Calculated properties

Task: estimate the EAM (force field) result for Ag1 Al6 Cu2 Ni1 (P3m1) (remark: without LO-TO splitting).
Answer: highest zone-center phonon frequency 304 cm-1